Calculated properties

Task: estimate the r2SCAN+D4 result for CdHgZn3Te5(11-20) surface (space group No. 160) (film thickness 4.4 Å).
Answer: surface energy 0.28 J/m2

Q: What does DFT (PBEsol) give for the (100) surface of GdRuSi (space group P4/nmm) (4.2 Å film)?
A: The surface energy is 1.71 J/m2.

Task: estimate the HSE06 hybrid DFT result for Ca4Mg(110) surface (space group No. 87) (film thickness 6.8 Å) (remark: doubtful: it includes the strain energy of another functional's geometry).
Answer: surface energy 0.49 J/m2

Task: estimate the HSE06 hybrid DFT result for PdAuSnSb(11-20) surface (space group No. 156) (film thickness 8.4 Å) (remark: doubtful: it includes the strain energy of another functional's geometry).
Answer: surface energy 0.75 J/m2

Task: estimate the HSE12 result for NbRuGe(11-20) surface (space group No. 187) (film thickness 4.2 Å) (remark: doubtful: it includes the strain energy of another functional's geometry).
Answer: surface energy 2.35 J/m2

Q: What does r2SCAN+SOC give for the (100) surface plane of ZrS (zirconium monosulfide) (space group No. 129) (film thickness 16.1 Å)?
A: The surface energy is 1.26 J/m2.

Task: estimate the HISS result for Al5P3As2(010) surface (space group No. 8) (film thickness 3.9 Å) (remark: doubtful: it includes the strain energy of another functional's geometry).
Answer: surface energy 0.79 J/m2

Task: estimate the PET-MAD-S 1.6 (machine-learned potential) result for V3W3N4(110) surface (space group No. 99) (film thickness 4.1 Å).
Answer: surface energy 1.71 J/m2

Task: estimate the vdW-DF-cx result for La5Ga2(001) surface (space group No. 15) (film thickness 8.7 Å) (remark: doubtful: it includes the strain energy of another functional's geometry).
Answer: surface energy 1.11 J/m2

Task: estimate the DFT (PBEsol) result for the (010) surface of Mo2Co3Si4 (space group Imm2) (11.6 Å film).
Answer: surface energy 2.55 J/m2

In the lab, TiO2 (rutile, P42/mnm) shows a mean surface energy of 2.2 J/m² (anhydrous surface).
Q: What does DFT-LDA give for rutile titanium dioxide(001) surface (space group No. 136) (film thickness 5.9 Å) (remark: doubtful: it includes the strain energy of another functional's geometry)?
A: The surface energy is 1.47 J/m2.

Q: What does HSE06 hybrid DFT give for VFeGa(110) surface (space group No. 107) (film thickness 14.1 Å) (remark: doubtful: it includes the strain energy of another functional's geometry)?
A: The surface energy is 1.94 J/m2.

Q: What does HISS+SOC give for PtCu2Al2(11-20) surface (space group No. 156) (film thickness 4.1 Å) (remark: doubtful: it includes the strain energy of another functional's geometry)?
A: The surface energy is 1.44 J/m2.

Q: What does r2SCAN meta-GGA give for the (001) surface of SnZnO2 (space group P-1) (13.3 Å film) (remark: doubtful: it includes the strain energy of another functional's geometry)?
A: The surface energy is 0.32 J/m2.

Q: What does r2SCAN meta-GGA give for the (100) surface of Ac2Cu2O5 (space group C2/m) (12.7 Å film)?
A: The surface energy is 0.59 J/m2.

Q: What does HISS give for the (100) surface of FeCoHfSi2 (space group I-4m2) (7.5 Å film) (remark: doubtful: it includes the strain energy of another functional's geometry)?
A: The surface energy is 3.08 J/m2.

Task: estimate the r2SCAN meta-GGA result for Nb2WMo(110) surface (space group No. 216) (film thickness 9.0 Å).
Answer: surface energy 2.72 J/m2

Task: estimate the PET-OMat-S (machine-learned potential) result for CrCu8(110) surface (space group No. 139) (film thickness 10.8 Å).
Answer: surface energy 1.52 J/m2

Q: What does HSE12s give for the (101) surface of Ca3Ag2 (space group P4/mbm) (11.4 Å film) (remark: doubtful: it includes the strain energy of another functional's geometry)?
A: The surface energy is 0.67 J/m2.

Task: estimate the r2SCAN meta-GGA result for Fe2Co3Ge(10-10) surface (space group No. 164) (film thickness 6.9 Å).
Answer: surface energy 2.42 J/m2

Q: What does HSE06 hybrid DFT give for SrAuZn3(100) surface (space group No. 107) (film thickness 4.3 Å) (remark: doubtful: it includes the strain energy of another functional's geometry)?
A: The surface energy is 0.78 J/m2.

Experiment gives GaP (F-43m) a surface energy of 0.94 J/m² ((110) face, fracture energy, fracture experiments).
Q: What does r2SCAN meta-GGA give for the (0001) surface plane of GaP (gallium phosphide) (space group No. 166) (film thickness 6.4 Å)?
A: The surface energy is 0.89 J/m2.

Q: What does HSE06 hybrid DFT give for MoPt4(110) surface (space group No. 139) (film thickness 3.9 Å) (remark: doubtful: it includes the strain energy of another functional's geometry)?
A: The surface energy is 2.35 J/m2.

Task: estimate the MACE-MPA-0 (machine-learned potential) result for the (11-20) surface of RuRh2Co (space group R-3m) (7.9 Å film).
Answer: surface energy 2.42 J/m2